DFT results

ScTe3, neutral Te vacancy (6-fold site) in a sheet, 32-atom cell, Sc-rich
functional: DFT (r2SCAN)
remark: doubtful
energy of formation: -0.97 eV

LiPoO2Br (P2_1/m)
functional: hybrid DFT (HSE06)
unit-cell parameter a: 6.378 Å
unit-cell parameter b: 4.085 Å
c: 7.204 Å
volumetric mass density: 5.801 g/cm^3
avg. NN distance r_NN: 2.134 Å
cell angle beta (conventional cell): 90.71 °